| crystal | space group | method | calculated band gap [eV] |
|---|---|---|---|
| AgGaSbCl | R3m | DFT (LDA) | 0.4 |